Calculated properties

Task: estimate the PBEsol on HSE06 geometries result for Cu on the Ti site (Cu_Ti) in rutile titanium dioxide (charge 0, spin 3/2, about C1 symmetry, nucleus: Ti with 6 O at 1.81 to 2.14 Å, 3.06 Å from the atom with the most spin) (remark: a lower, rearranged state exists).
Answer: local spin population from Voronoi analysis -0.014 electrons

Task: estimate the RPBE//rev-vdW-DF2 result for the surface reaction Si2H6(ads) + Br(ads) → SiH3SiH2(ads) + HBr(ads) on Si-terminated hexagonal MoSi2(10-11) (remark: the surface itself rearranges).
Answer: Ea relative to separately adsorbed reactants 1.77 eV

Task: estimate the r2SCAN+rVV10//rev-vdW-DF2 result for Me-amd* + CH3OH* → HMe-amd* + CH3O* on the Ru(10-15) surface (HMe-amd: N,N'-dimethylacetamidine, Me-amd: N,N'-dimethylacetamidinate) (remark: not checked against measurements).
Answer: surface reaction energy ΔE, each adsorbate in its own cell -0.39 eV

Task: estimate the scalar-relativistic r2SCAN result for the isolated neutral K–Mn diatomic system (most stable electronic state found, plus sign indicates excess positive charge on the Mn side).
Answer: net electric dipole at a pair distance of 1.1 Å 1.34 D, net electric dipole at a pair distance of 1.2 Å 1.04 D, net electric dipole at a pair distance of 1.3 Å 0.34 D, net electric dipole at a pair distance of 1.4 Å -0.47 D, net electric dipole at a pair distance of 1.5 Å -1.72 D and net electric dipole at a pair distance of 1.6 Å -4.90 D

Task: estimate the transition-state theory with Eckart tunneling on ωB97M-V//ωB97X-D3(BJ) result for the gas-phase silylation Ir(acac)(cod) + SiH4 → Ir(SiH3)(cod) + Hacac (Hacac: acetylacetone (enol), acac: acetylacetonate, cod: 1,5-cyclooctadiene) (remark: not checked against measurements; in ωB97M-V at 300 °C it's limited by the products' separation, so only an upper bound).
Answer: log₁₀ of the rate coefficient in cm³ molecule⁻¹ s⁻¹ at 100 °C in the high-pressure limit -29.4, log₁₀ of the rate coefficient in cm³ molecule⁻¹ s⁻¹ at 200 °C in the high-pressure limit -24.4, log₁₀ of the rate coefficient in cm³ molecule⁻¹ s⁻¹ at 300 °C in the high-pressure limit -21.2 and log₁₀ of the rate coefficient in cm³ molecule⁻¹ s⁻¹ at 400 °C in the high-pressure limit -19.5

Q: What does CCSD(T)//ωB97X-D3(BJ) give for the dissociation of an isolated MoOBr molecule into MoO and Br⁻ upon capture of a free electron (remark: not checked against measurements; some of this molecule's thresholds have a large triples correction)?
A: The thermodynamic energy threshold E_thr at 0 K is 0.86 eV.

Q: What does r2SCAN meta-GGA give for N_i diffusion in Ru2Al3 [I4/mmm] (remark: not checked against measurements; reaching this path from the most stable site may cost more)?
A: The Em (3D diffusion, without ZPE) is 2.58 eV and the Em (3D diffusion, with ZPE) is 2.55 eV.

Q: What does ωB97X-D3(BJ) give for the transition state of the gas-phase reaction HfCpCl3 + SiH3OSiOSiH3 → Hf(SiCl(OSiH3)2)CpCl2 (singlet path, step 1 of 2; second reactant: a molecular model of a twofold Si, which is a silylene; surface modeled: silica) (remark: another of the model's groups binds in the highest saddle, which may lie too low)?
A: The Hf-Cl internuclear distance for the bond broken in going from reactants to products is 2.51 Å, the Hf-Cl Mayer bond order (bond broken by the reaction) is 0.71, the Hf-Si bond distance (bond that forms during the reaction) is 3.34 Å, the hafnium-silicon bond order from Mayer analysis for the bond that the reaction forms is 0.04, the Si-Cl bond distance (bond that forms during the reaction) is 2.61 Å and the silicon-chlorine bond order from Mayer analysis for the bond that the reaction forms is 0.39.

Q: What does r2SCAN meta-GGA give for the undissociated 60° dislocation in aluminum arsenide [F-43m] (Burgers vector 1/2⟨110⟩, line along ⟨110⟩, glide plane (111), core structure: glide set, with a 5/7 ring and a single period, dipole array with cores 20 Å apart) (remark: the same calculation in HSE06 missed its lab check)?
A: The highest occupied electronic state of the two cores, referenced to the bulk valence band edge (bulk Eg = 1.81 eV) is 0.40 eV and the energy of the lowest empty state with respect to the top of the bulk valence band, taken over both cores, at a bulk energy gap of 1.81 eV is 1.35 eV.

Q: What does a mean-field microkinetic model on rev-vdW-DF2 (worse than guessing on published processes) give for thermal Rh ALD on Rh(111) using a Rh(EtCp)(CO)2/HI/H2 pulse sequence (doses: 10 Pa for 2 s then 100 Pa for 10 s then 100 Pa for 10 s, with 5 s purges) (remark: this model missed its lab check; the model has no sink for the precursor's carbon, so any that stays limits growth; no sign that the precursor is stable; the precursor may go on decomposing, so the real window may end far lower; the film may be impure; by-products leave only because the model's crowding weakens their binding; the window has gaps)?
A: The upper temperature limit of the ALD window (scanned from 50 to 400 °C) is 400 °C.

Task: estimate the ωB97M-V//ωB97X-D3(BJ) result for the gas-phase dissociative ionization e⁻ + BH2I → BH2 + I⁺ + 2 e⁻ (remark: not checked against measurements).
Answer: thermodynamic energy threshold E_thr at 0 K 13.99 eV

Task: estimate the r2SCAN meta-GGA result for O interstitial in 5:1:6 (In:Ga:Zn) amorphous In-Ga-Zn oxide (at a site where it rests at charge 0 as a peroxide ion, with O bonded to Zn at 1.97 Å, Zn at 1.99 Å, and O bonded to In at 2.15 Å, In at 2.24 Å) (remark: a learned potential made the glass; not checked against measurements, and a related check on crystals missed; a single hole may be bound too weakly; one site in one model).
Answer: U_eff -0.52 eV

Q: What does r2SCAN+SOC + Boltzmann transport with a constant relaxation time give for NbNiGe [Pnma] (r2SCAN structure, axes b < a < c) (remark: the same calculation in r2SCAN missed its lab check on Hall coefficients for a constant mean free path; so anisotropic that a polycrystal's value can lie far from the mean)?
A: The ordinary Hall effect (OHE) coefficient in a weak a-axis magnetic field at 295 K (negative for electrons) is -1.86 ×10⁻¹⁰ m³/C, the weak-field ordinary Hall coefficient at 295 K with the magnetic field along the b axis is 0.673 ×10⁻¹⁰ m³/C, the normal Hall coefficient at 295 K in a weak magnetic field parallel to c (negative for n-type conduction) is -4.06 ×10⁻¹⁰ m³/C and the direction-averaged ordinary low-field Hall coefficient RH at 295 K (negative for electrons) is -1.75 ×10⁻¹⁰ m³/C.

Q: What does transition-state theory on RPBE//r2SCAN+rVV10 give for the reaction N-TaCl4* + NH3 → N-TaCl3(NH2)* + HCl (co-reactant's ligand exchange; following N-H* + TaCl5 → N-TaCl4* + HCl; the grafted Ta is bonded to one N of the surface; one surface proton has also moved) on β-Si3N4 (0001) surface with NH2 and NH densities of 6.0 and 6.0 nm⁻², respectively (1.50 nm² supercell) (remark: r2SCAN+rVV10 missed its lab check on barriers; the products lie above the transition state; the saddle may be that of another motion)?
A: The log10 of the number of barrier crossings per second per free site from the gas at 1 Torr, 100 °C is -7.3, the log10 of the number of barrier crossings per second per free site from the gas at 1 Torr, 200 °C is -5.4, the log10 of the number of barrier crossings per second per free site from the gas at 1 Torr, 300 °C is -4.2, the log10 of the number of barrier crossings per second per free site from the gas at 1 Torr, 400 °C is -3.3, the log10 k (s⁻¹) for barrier crossing from the adsorbed state, 100 °C is -1.2 and the log10 k (s⁻¹) for barrier crossing from the adsorbed state, 200 °C is 1.5.

Task: estimate the DD-PBE0 on HSE06 geometries result for Al on the Sn site (Al_Sn) in tetragonal rutile tin dioxide (charge +1, spin 1, about C1 symmetry, nucleus: Sn with 6 O at 2.06 to 2.09 Å, 3.68 Å from the atom with the most spin).
Answer: local spin population from Voronoi analysis -0.001 electrons

Q: What does optB88-vdW//rev-vdW-DF2 give for AlClF adsorbed on Al/Ir-terminated IrAl(110) (remark: the same calculation in rev-vdW-DF2 missed its lab check)?
A: The E_form using solid Al and HCl, HF and H2 gases as references is -4.65 eV.

Task: estimate the HISS result for an O vacancy with added H and F near the interface of amorphous SiO2 on amorphous InGaZnO4 (model 2) (0.5 Å into the amorphous InGaZnO4 from interface 2) (remark: one site in one model; shallow levels aren't counted).
Answer: Fermi-level-independent charge state in the band gap of amorphous InGaZnO4 2 e

Q: What does ωB97M-V//ωB97X-D3(BJ) give for the gas-phase dissociative ionization e⁻ + AlH3(AsH3) → AlH3⁺ + AsH3 + 2 e⁻ (remark: not checked against measurements)?
A: The thermodynamic energy threshold E_thr at 0 K is 10.79 eV.

Task: estimate the ωB97M-V//r2SCAN+rVV10 result for 1,3-dimethylimidazol-2-ylidene adsorbed on 4H-SiC(0001), with one OH on each top Si atom (coverage 1.02 per nm², reacted: C5H9N2 (with H from the surface, unbound)) (remark: not checked against measurements; an idealized termination; other products may be lower).
Answer: reactive chemisorption energy, gas-phase reference (negative = exothermic) -0.89 eV

Task: estimate the HSE06 on r2SCAN geometries result for the O knock-on in magnesium oxide [Fm-3m] (struck atom bonded to 6 Mg, 35.7 eV transferred, single event, 184 atoms per cell, 0 K, initial momentum along [0.59 -0.85 -1], 46° off the direction to a bonded atom, Mg lying 3.5 Å downrange at a lateral offset of 0.8 Å) (remark: not checked against measurements).
Answer: stored energy of the relaxed damage 9.67 eV

Task: estimate the r2SCAN meta-GGA result for vanadium on the Al site in copper dialuminide [I4/mcm] (remark: not checked against measurements; it's magnetic in only some functionals).
Answer: relative formation energy of V (most stable site = 0) under extreme Cu-rich conditions, at which a native defect forms at no energy cost 0.00 eV, relative formation energy of V (most stable site = 0) under extreme Al-rich conditions, at which a native defect forms at no energy cost 0.04 eV and E_f − E_f,min for V sites at mid-range chemical potentials 0.00 eV

Task: estimate the rev-vdW-DF2 result for the fragmentation of the adsorbed Al(acac)Cl complex into surface-bound AlCl and acac species on Al3Sc(111) terminated by a layer of aluminum and scandium atoms (acac: acetylacetonate) (remark: DFT didn't follow the whole path).
Answer: breaking Al-O bond distance at the TS 1.85 Å, absolute value of the transition-state imaginary frequency, frozen slab 112 cm⁻¹, Bader charge on the adsorbate in the transition state (net) -2.14 e and change in forward activation energy on including zero-point energy -0.08 eV

Q: What does RPBE//rev-vdW-DF2 give for *SiHF → *SiH + *F on TaSi2(10-12) (Si-terminated) (remark: not checked against measurements; the surface itself rearranges)?
A: The surface reaction energy ΔE, each adsorbate in its own cell is -0.09 eV.

Q: What does transition-state theory on optB88-vdW//r2SCAN+rVV10 (no better than guessing on published processes) give for the initial uptake of tetrakis(dimethylamido)molybdenum with no inhibitor on bare Co(0001) versus amorphous SiO2 with 4.1 OH per nm² (precursor at 10 Pa) (remark: r2SCAN+rVV10 missed its lab check on sticking probabilities; first steps on ideal surfaces, not a film's selectivity; one patch of a glass that a learned potential made; the slab has a lower form; this approach missed its lab check on selectivity; uptake on Co(0001) may be too high; uptake on SiO2 may be too high)?
A: The log10[uptake rate on Co(0001) / uptake rate on SiO2] at 150 °C is 0.0, the log10[uptake rate on Co(0001) / uptake rate on SiO2] at 250 °C is 0.0 and the log10[uptake rate on Co(0001) / uptake rate on SiO2] at 350 °C is 0.0.